{"compound": "h-BN", "space_group": "P63/mmc", "system": "C on N's site next to C on N's site, at the measured lattice, charge +1, spin 1/2, about C2v symmetry, nucleus: B with 1 N at 1.42 Å and 2 C at 1.51 Å, 1.51 Å from the atom with the most spin", "method": "PBEsol on HSE06 geometries", "isotropic ¹¹B hyperfine coupling constant [MHz]": -11.1, "b(¹¹B) (A∥ = a + 2b) [MHz]": 1.66, "¹¹B quadrupolar coupling constant CQ [MHz]": 4.06, "∫(ρ↑ − ρ↓) dV over the atom's Voronoi cell [electrons]": 0.041}